Simulation summary

Task: estimate the LDA result for tetragonal HfTiSi2O8 (No. 119) (+1.2% biaxial strain in the (001) plane).
Answer: theoretical VBM–CBM gap 2.32 eV

Q: What does GGA-PBEsol give for a 2D form of CdBrI (-0.8% biaxial strain in its plane)?
A: The energy relative to the unstrained structure is 1.009 meV per atom and the mean in-plane stress (σxx + σyy)/2 (negative in compression) is -0.310 N/m.

Q: What does MS2 give for δ-MoN (P63mc) (+1.5% uniaxial strain along [0001])?
A: The electronic density of states near the Fermi level (within about 0.4 eV) is 0.404 states/eV per atom.

Task: estimate the optB88-vdW result for MgCuW2O8 (P2) (remark: doubtful: it includes the strain energy of another functional's geometry).
Answer: ΔHf -2.28 eV atom⁻¹

Q: What does PBE0@PBE give for Hf3SiO8 (C2/m)?
A: The theoretical smallest direct gap is 5.380 eV.

Task: estimate the GGA-PBE result for L11 NiCu.
Answer: density 8.954 g/cc, mean distance to the closest neighbouring atom 2.515 Å, length of lattice vector a 2.515 Å, unit-cell edge length c 12.41 Å and shortest Ni–X distance (X any atom) 2.515 Å

Task: estimate the GGA-PBEsol result for tetragonal MnFePt6 (No. 123).
Answer: density 18.45 g/cc, mean distance to the closest neighbouring atom 2.721 Å, length of lattice vector a 3.864 Å, unit-cell edge length c 7.724 Å and average Pt-site bond length (12 nearest neighbors) 2.732 Å

Task: estimate the r²SCAN result for tetragonal perovskite SrHfO3.
Answer: volume per atom 13.6 Å³/atom

Task: estimate the GGA-PBEsol result for cubic Ta4Al3Ru (No. 229) (on the lattice of Sc4Al3Ru).
Answer: electronic density of states near the Fermi level (within about 0.2 eV) 1.138 states/eV per atom, elastic stiffness coefficient c11 51.20 GPa, elastic stiffness coefficient c12 142.1 GPa and elastic stiffness coefficient c44 17.99 GPa

Q: What does GGA-PBE give for hexagonal Ta2CO (No. 187) (at 15 GPa)?
A: The volume per atom is 10.7 Å³/atom.

Task: estimate the rigid-ion Morse (force field) result for trigonal MgZn3O4 (No. 156) (-1.2% biaxial strain in the (0001) plane).
Answer: volume per atom 11.6 Å³/atom

Q: What does PBE+U give for rhombohedral Sr2CoB6O12 (No. 148)?
A: The magnetic moment per atom is 0.14 μB/atom.